Simulation summary

rhombohedral Sn₂ZrTiO₆ (space group R3m) / GGA-PBE / lowest zone-center optical phonon frequency (negative if imaginary) 58.60 cm^-1
monoclinic Sn₃PtS₆Se₂ (space group Cm) / PET-MAD-S 1.6+D3(BJ) (machine-learned potential) / lowest zone-center optical phonon frequency (negative if imaginary) 28.15 cm^-1
trigonal CdZnSSe (space group P3m1) / GGA-PBE / lowest zone-center optical phonon frequency (negative if imaginary) 46.83 cm^-1
rhombohedral Li₂TaSbO₆ (space group R3) / vdW-DF-cx / lowest zone-center optical phonon frequency (negative if imaginary) 182.7 cm^-1
orthorhombic CSiO₄ (space group Cmmm) / GGA-PBE / lowest zone-center optical phonon frequency (negative if imaginary) -742.6 cm^-1 / relative permittivity εr (electronic contribution, averaged over directions) 5.474 / direction-averaged n(0) 2.340
InS, sheet, on the lattice of InSe / GGA-PBEsol / lowest zone-center optical phonon frequency (negative if imaginary) 42.43 cm^-1
orthorhombic Ge₂CO₆ (space group C222) / GGA-PBE / lowest zone-center optical phonon frequency (negative if imaginary) -172.3 cm^-1
Ta₃NbS₈, nanosheet / PET-MAD-S 1.6 (machine-learned potential) / lowest zone-center optical phonon frequency (negative if imaginary) 79.57 cm^-1
monoclinic HfZr₂SiO₈ (space group P2/m) / SevenNet-l3i5 (machine-learned potential) / lowest zone-center optical phonon frequency (negative if imaginary) -225.4 cm^-1
tetragonal HfZrTi₂O₈ (space group I4̄), at the lattice parameters of HfZrGe₂O₈ / GGA-PBE / lowest zone-center optical phonon frequency (negative if imaginary) 122.9 cm^-1 / relative permittivity εr (electronic contribution, averaged over directions) 5.859
orthorhombic BaSnZr₂O₆ (space group Pmm2) / MACE-MPA-0 (machine-learned potential) / lowest zone-center optical phonon frequency (negative if imaginary) 25.18 cm^-1
trigonal LaScAlN₃ (space group P3m1) / PET-MAD-S 1.6 (machine-learned potential) / lowest zone-center optical phonon frequency (negative if imaginary) 105.6 cm^-1
orthorhombic Ag₃CuAl₈ (space group C222) / MACE-MPA-0 (machine-learned potential) / lowest zone-center optical phonon frequency (negative if imaginary) 47.98 cm^-1
Pb2CdTe3 (space group P-3m1) / MACE-MPA-0 (machine-learned potential) / lowest zone-center optical phonon frequency (negative if imaginary) 32.65 cm^-1
TaWGe2Si2 (space group Cm) / PET-OMAD-S (machine-learned potential) / lowest zone-center optical phonon frequency (negative if imaginary) 131.8 cm^-1
CrMoC (space group P3m1) / SevenNet-l3i5 (machine-learned potential) / lowest zone-center optical phonon frequency (negative if imaginary) 173.7 cm^-1